{"formula": "Cu3MgV4O14", "sg": "P1", "xc": "r2SCAN+U", "thermal-conductivity-weighted median phonon mean free path Λ_50 at room temperature (Boltzmann transport, r2SCAN with Hubbard U) [nm]": 3.2, "Γ_4ph/Γ_total of heat-carrying phonons at room temperature (r2SCAN+U, BTE) [%]": 34.2}
{"formula": "RbThF5", "sg": "Pbcm", "xc": "r²SCAN", "ρ [g/cm³]": 5.92, "energy relative to competing phases [meV per atom]": 25, "E_coh [eV atom⁻¹]": 5.64}
{"formula": "Mn5GeSi2", "sg": "Amm2", "xc": "r²SCAN", "computed band gap [eV]": 0.0}
{"formula": "Fe2Zn", "sg": "P-3m1", "xc": "r2SCAN+rVV10", "atomic volume [Å³/atom]": 12}
{"formula": "PbCu2O2", "sg": "C2/c", "xc": "r²SCAN", "largest eigenvalue of κ_lat (r2SCAN, phonon BTE, T = 300 K) [W m⁻¹ K⁻¹]": 3.43}
{"formula": "AgAlTe2", "sg": "I-42d", "xc": "HSE06+D3", "E_f [eV atom⁻¹]": -0.4}
{"formula": "Hg2TeO4", "sg": "C2/c", "case": "(010)-oriented surface", "xc": "r2SCAN+rVV10", "VBM depth below vacuum [eV]": 7.0}
{"formula": "AuPS4", "sg": "P-1", "xc": "r2SCAN with independent particles and HSE06's gap", "variation of the optical absorption onset with polarisation [eV]": 0.13, "independent-particle electronic dielectric constant": 6.16, "maximum theoretical power conversion efficiency (PCE) of a solar absorber layer 500 nm thick [%]": 12.4, "α at λ = 589 nm [per μm]": 0.00}
{"formula": "Cs3LuI6", "sg": "C2", "case": "(100)-oriented surface", "xc": "r2SCAN+rVV10", "remark": "perhaps lowered by a distortion", "surface formation energy [J/m2]": 0.1}
{"formula": "RbBiTe2", "sg": "R-3m", "xc": "AMSET without the carriers' screening of phonons (r2SCAN's bands fitted to HSE06's, with spin-orbit coupling)", "polar optical phonon (POP) fraction of intrinsic hole scattering at 600 K [%]": 95, "p-type power factor anisotropy at 600 K (AMSET, best-axis peak over worst-axis value at the same doping)": 13.2, "maximum p-type power factor along the best axis at 600 K from AMSET [μW/(cm K²)]": 7.8, "AMSET-predicted p-type electrical conductivity at a carrier density of 10¹⁹ cm⁻³ and T = 600 K [S/cm]": 4, "μ_h (p = 10¹⁹ cm⁻³, 600 K, AMSET) [cm²/Vs]": 2}
{"formula": "ZnInGaTe4", "sg": "I-4", "xc": "r2SCAN's bands fitted to HSE06's (with spin-orbit coupling)", "band gap used in the calculation (HSE06 with spin-orbit coupling) [eV]": 1.56}
{"formula": "GdCuW2O8", "sg": "P-1", "case": "temperature: 300, mass of: Cu, mass: 7.0", "xc": "Boltzmann equation in r2SCAN+U, with Cu's mass set to 7", "remark": "without scattering by spins", "b-axis κ_L at room temperature (r2SCAN+U, phonon BTE, one element's mass altered) [W m⁻¹ K⁻¹]": 1.71, "c-axis lattice thermal conductivity at room temperature from the Boltzmann transport equation in r2SCAN+U with the atomic mass of one element modified [W m⁻¹ K⁻¹]": 1.54}